[r2SCAN meta-GGA] monoclinic Cu₃KSe₂ (space group C2/m), neutral Cu vacancy (V_Cu), at the Cu-rich extreme: formation enthalpy = -0.18 eV
[the study of a defect (r2SCAN, against HSE06's band edges)] cubic strontium metasilicate (SrSiO₃) (space group Pm3̄m), Cr replacing Si (Cr_Si): E_form (mid-gap Fermi level, growth conditions favoring the defect) = -1.58 eV
[r2SCAN meta-GGA] CaAuCd (space group Pnma): crystal density = 8.22 g/cm3, energy relative to competing phases = -38 meV per atom, crystal binding energy relative to isolated atoms = 2.87 eV per atom, Fermi-level density of states = 0.42 per eV per atom
[HSE06 hybrid DFT] langasite-type catangasite: computed Eg (direct) = 5.96 eV